- VSe2 (space group P-3m1), strained +6.75% in shear between [11-20] and [1-100]: DFT (PBE) near-Fermi-level density of states (DOS, window half-width ≈ 0.4 eV) 0.643 states/eV per atom, largest local magnetic moment (spin contribution) 0.489 μB